At the HSE06 level, a Zn dopant on an Al site (ZnAl) (site 1 of 5) in Al5Ru8Ti3 (space group I4mm, No. 107) (1 in 10) shows a density of states within about 0.4 eV of the Fermi level of 0.500 states/eV per atom.

According to HSE06, a Te dopant on a Sb site (TeSb) in Ge2SbS3 (space group P-1, No. 2) (1 in 6) has a density of states within about 0.4 eV of the Fermi level of 0.150 states/eV per atom.

According to r2SCAN+D3(BJ)-ATM+SOC, Ti3TaC4 (space group Cmmm, No. 65) has a density of states within about 0.4 eV of the Fermi level of 0.227 states/eV per atom.

According to PBEsol, Au substituting for Ag in Co7Ag (space group P1) (1 in 4) has a density of states within about 0.4 eV of the Fermi level of 0.991 states/eV per atom, a spin polarisation near the Fermi level of -60.49 %, a net spin moment of the cell of 44.93 μB and a largest spin moment on one atom of 1.669 μB.

According to PBEsol, a neutral Cu vacancy defect (VCu) (12-fold site) in Zn2Cu7 (space group P-62m, No. 189) (27-atom cell) has a density of states within about 0.4 eV of the Fermi level of 0.291 states/eV per atom.

At the LDA level, AlTa2ZrC2 (space group P6_3/mmc, No. 194) shows a density of states within about 0.4 eV of the Fermi level of 0.290 states/eV per atom.

At the rVV10 level, a neutral S vacancy defect (VS) (site 2 of 2) in ordered PtS0.8Se1.2 (space group P-3m1, No. 164) (45-atom cell) shows a density of states within about 0.4 eV of the Fermi level of 0.268 states/eV per atom.

At the r2SCAN+D3(BJ) level, a P dopant on a Se site (PSe) (site 4 of 4) in MoNbTa2Se8 (space group Imm2, No. 44) (1 in 16) (remark: doubtful: the cells may differ in a second way, such as a distortion that only some of them made, so their differences needn't come from the stated change) shows a density of states within about 0.4 eV of the Fermi level of 0.502 states/eV per atom.

At the r2SCAN+D3(BJ) level, a P dopant on a Te site (PTe) (site 4 of 4) in PtHf4Se6Te4 (space group P3m1, No. 156) (8.33% P) shows a density of states within about 0.4 eV of the Fermi level of 0.173 states/eV per atom.

At the PBEsol level, a P dopant on a Te site (PTe) in LaBaTe2 (space group R-3m, No. 166) (1 in 14) shows a density of states within about 0.4 eV of the Fermi level of 0.449 states/eV per atom.

According to PBEsol, Bi2MoTi5 (space group I4/mmm, No. 139) has a density of states within about 0.4 eV of the Fermi level of 0.899 states/eV per atom.

At the r2SCAN+SOC level, Ga9ZrSc2 (space group P4/mmm, No. 123) shows a density of states within about 0.4 eV of the Fermi level of 0.339 states/eV per atom.

According to vdW-DF3-opt2, an In dopant on a Zn site (InZn) (site 1 of 2) in GaZn2Ag (space group R3m, No. 160) (25% In) has a density of states within about 0.4 eV of the Fermi level of 0.305 states/eV per atom.

According to PBEsol, a neutral Rh vacancy defect (VRh) (4-fold site) in Sn4IrRh3Ba2 (space group P-4m2, No. 115) (30-atom cell) has a density of states within about 0.4 eV of the Fermi level of 0.615 states/eV per atom.

At the PBEsol level, Zn4Ni11CoC2 (space group Fmmm, No. 69) shows a density of states within about 0.4 eV of the Fermi level of 0.689 states/eV per atom, a spin polarisation near the Fermi level of -22.05 %, a largest spin moment on one atom of 1.204 μB and an energy of mixing from Ni6Zn2C and Co6Zn2C in the P4/mmm structure of 18.03 meV/atom.

According to HSE06, a neutral Pt-on-Si antisite in Zr2PtSi2 (space group Immm) (35-atom cell) has a density of states within about 0.4 eV of the Fermi level of 0.417 states/eV per atom.

According to r2SCAN+rVV10, a neutral La-on-Fe antisite defect (LaFe) in CoFeLaB2 (space group I-4m2, No. 119) (25-atom cell) (remark: doubtful: the average over energy may be far from the value at the Fermi level itself, and can even change the other way) has a density of states within about 0.4 eV of the Fermi level of 0.504 states/eV per atom.

According to rev-vdW-DF2, a neutral La-on-In antisite in LaRhIn (space group P31m) (27-atom cell) has a density of states within about 0.4 eV of the Fermi level of 0.711 states/eV per atom.

At the r²SCAN level, a neutral Hf vacancy defect (VHf) in MnHf4 (space group I4/m, No. 87) (25-atom cell) shows a density of states within about 0.4 eV of the Fermi level of 0.864 states/eV per atom.

At the r2SCAN-L level, a neutral Al vacancy (next to 10 Al) in LaFeAl11 (space group P-1) (26-atom cell) shows a density of states within about 0.4 eV of the Fermi level of 0.445 states/eV per atom.

At the LDA level, Ni3O8 (space group R-3, No. 148) (remark: not the ground state) shows a density of states within about 0.4 eV of the Fermi level of 0.526 states/eV per atom, a spin polarisation near the Fermi level of 9.04 % and a largest spin moment on one atom of 0.822 μB.

At the HSE06 level, a neutral N interstitial in Ag12InAl3 (space group P4/mmm) (32-atom cell) shows a density of states within about 0.4 eV of the Fermi level of 0.251 states/eV per atom.

According to r²SCAN, a Mn dopant on a Co site (MnCo) (site 7 of 7) in Co7Fe5 (space group P3m1, No. 156) (4.76% Mn) has a density of states within about 0.4 eV of the Fermi level of 0.887 states/eV per atom, a spin polarisation near the Fermi level of -71.00 %, a net spin moment of the cell of 80.29 μB and a largest spin moment on one atom of 3.465 μB.

At the r2SCAN+SOC level, Hg substituting for Ga in Y2Zn4GaAl3 (space group P-4m2) (1 in 4) shows a density of states within about 0.4 eV of the Fermi level of 0.251 states/eV per atom.

According to WC, Hf substituting for Zr (site 1 of 2) in Zr3MoRu2Si3 (space group Cm) (1 in 9) has a density of states within about 0.4 eV of the Fermi level of 0.388 states/eV per atom.

According to PBEsol, ordered Pt2AgSe3.5S0.5 (space group P1, No. 1) (middle pair) has a density of states within about 0.4 eV of the Fermi level of 0.448 states/eV per atom and an interaction energy of the pair (negative for attraction) of 0.001 eV.

According to HSE06, a neutral Rh-on-Ge antisite defect (RhGe) in Al6RhGe2 (space group P31m, No. 157) (54-atom cell) has a density of states within about 0.4 eV of the Fermi level of 0.220 states/eV per atom.

At the vdW-DF2 level, a neutral O interstitial in Mo3Zn (space group Pm-3n) (32-atom cell) shows a density of states within about 0.4 eV of the Fermi level of 0.688 states/eV per atom.

At the r2SCAN+rVV10 level, a neutral interstitial H atom (H_i) in RhIr2Cr (space group Amm2, No. 38) (32-atom cell) shows a density of states within about 0.4 eV of the Fermi level of 0.863 states/eV per atom, a spin polarisation near the Fermi level of 32.29 %, a net spin moment of the cell of 8.884 μB and a largest spin moment on one atom of 2.265 μB.

According to HSE06, a Pt dopant on an Ir site (PtIr) in ZnIrY (space group Cmcm, No. 63) (1 in 12) has a density of states within about 0.4 eV of the Fermi level of 0.382 states/eV per atom.

At the r2SCAN+D3(BJ)-ATM+SOC level, a Sn dopant on an Al site (SnAl) (site 2 of 2) in Al2B3As3Sb2 (space group C2, No. 5) (1 in 10) shows a density of states within about 0.4 eV of the Fermi level of 0.185 states/eV per atom.

At the HSE06 level, a neutral Ca vacancy defect (VCa) in Rh2CaGe2 (space group P4/nmm, No. 129) (30-atom cell) shows a density of states within about 0.4 eV of the Fermi level of 0.341 states/eV per atom.